First-principles data

With r²SCAN, we obtain for Cs2CaSe2 [Ibam] an average electron effective mass of 0.33 m0.
With PBEsol+U, we obtain for Mg3Zn2O5 [R-3m] an average electron effective mass of 0.30 m0.
Calculations on RbAu2PTe4 [I222] with r²SCAN-L yield an average electron effective mass of 0.69 m0.
Calculations on CaMgAsN3 [P21] with r²SCAN yield an average electron effective mass of 0.33 m0.
Calculations on Cs4ZnSb2 [R-3m] with r²SCAN yield an average electron effective mass of 0.29 m0.
Calculations on NaLaSeS [C2/m] with r²SCAN+D3(BJ)-ATM (remark: doubtful) yield an average electron effective mass of 0.63 m0.
Calculations on MgGa2Te2Se2 [C2] with r²SCAN (remark: doubtful) yield an average electron effective mass of 0.22 m0.
With r²SCAN, we obtain for HgZn7S8 [P3m1] an average electron effective mass of 0.23 m0.
Calculations on LiAgAl2Se4 [I-4] with mBJ yield an average electron effective mass of 0.26 m0.
Calculations on ordered Mg0.25Zn0.25Cd0.5Te0.5Se0.5 [Cm] with PBEsol+D3(BJ) yield an average electron effective mass of 0.09 m0.
Calculations on Rb2AuCuSe2 [C2/m] with PBEsol yield an average electron effective mass of 0.32 m0.
Calculations on Cs3RbK2Au3Cl3 [Cm] with r²SCAN yield an average electron effective mass of 0.46 m0.
With PBEsol, we obtain for Cu4TiTe2S2 [Fmm2] an average electron effective mass of 0.59 m0.
Calculations on Sr2Se3 [I41md] with PBEsol (remark: doubtful: the gap is so narrow that the bands may be inverted) yield an average electron effective mass of 0.31 m0.
With PBEsol, we obtain for CdZn2S3 [P3m1] (+2.4% biaxial strain in the (11-20) plane) an average electron effective mass of 0.14 m0.
Calculations on Rb2PdCd2Cl8 [C2/m] with r²SCAN+D3(BJ)-ATM (remark: doubtful) yield an average electron effective mass of 2.99 m0.